First-principles data

## the gas-phase ligand exchange PtHCl(CO)2 + SiH4 → PtH2(CO)2 + SiH3Cl
ωB97X-D3(BJ) results
length of the newly formed Pt–H bond in the first product: 1.60 Å
MBO of the newly formed Pt–H bond in product 1: 0.85
Hirshfeld charge of Pt in the first product: 0.11 e
newly formed Si–Cl bond distance in product 2: 2.05 Å
Mayer bond order between the newly bonded Si and Cl atoms in the second product: 1.13
charge on the silicon centre in the second product by Hirshfeld partitioning: 0.34 e